First-principles data

Formula, Symmetry, Functional, Theoretical energy band gap [eV]
CdCr2S3, Cc, HSE06, 0.55